First-principles data

| Crystal | Space group | System | Theory | Surface formation energy with respect to the bulk and H₂ molecules [J/m2] |
|---|---|---|---|---|
| (100)-oriented SnGe₂ surface | Imma | 8.4 Å film, hydrogen-capped | DFT (PBEsol) | 0.322 |
| (10-10)-oriented ordered Si₀.₅Sn₀.₅ surface | P-3m1 | 11.0 Å film, hydrogen-capped | SevenNet-l3i5 (machine-learned potential) | 0.459 |